Mn2Al3Ga3 (C222), -1.2% biaxial strain in the (001) plane
functional: PBEsol
largest Mn–ligand distance in the first coordination shell: 2.700 Å
relative change in the (001) interplanar spacing: 0.756 %

Ga2Mn2Sc2C (C2/m, no. 12), under an applied pressure of 10 GPa
functional: PBEsol
largest Mn–ligand distance in the first coordination shell: 1.801 Å
ΔV/V_0: -6.149 %

C12H14MnN4O14 (P-1, no. 2)
functional: r2SCAN+rVV10
largest Mn–ligand distance in the first coordination shell: 2.188 Å

Ni2Mn3Cr (Amm2, no. 38), under an applied pressure of 12 GPa
functional: r²SCAN
largest Mn–ligand distance in the first coordination shell: 2.497 Å
ΔV/V_0: -3.884 %

Ga9Mn3Y (C2/m, no. 12), -1.5% strain applied along the [001] axis
functional: PBEsol
largest Mn–ligand distance in the first coordination shell: 2.754 Å
mean transverse normal strain: 0.571 %

MnB4 (Pnnm, no. 58), -0.75% strain applied along the [001] axis
functional: PBEsol
largest Mn–ligand distance in the first coordination shell: 2.223 Å
mean transverse normal strain: 0.124 %

IrMn3Ti2Hf2 (Pmmm, no. 47), +1.6% (100) biaxial strain
functional: PBEsol
largest Mn–ligand distance in the first coordination shell: 2.685 Å
relative change in the (100) interplanar spacing: -1.136 %

Ir2MnTa (Pmmm, no. 47), +0.75% (001) biaxial strain
functional: PBEsol
remark: not the ground state
largest Mn–ligand distance in the first coordination shell: 2.746 Å
relative change in the (001) interplanar spacing: -0.795 %

Fe3Mn (Pmma, no. 51), +1.5% strain applied along the [100] axis
functional: PBEsol
largest Mn–ligand distance in the first coordination shell: 2.804 Å
mean transverse normal strain: -0.425 %

MnS6F2 (C2/m), -1.2% biaxial strain in the (010) plane
functional: r2SCAN+rVV10
largest Mn–ligand distance in the first coordination shell: 2.146 Å
relative change in the (010) interplanar spacing: 1.002 %

Al2Fe3Mn (Cmmm, no. 65), under an applied pressure of 8 GPa
functional: PBEsol
largest Mn–ligand distance in the first coordination shell: 2.415 Å
ΔV/V_0: -3.484 %

Al4FeMnMo6C4 (Cm, no. 8), +0.8% strain applied along the [010] axis
functional: PBEsol
largest Mn–ligand distance in the first coordination shell: 1.941 Å
mean transverse normal strain: -0.194 %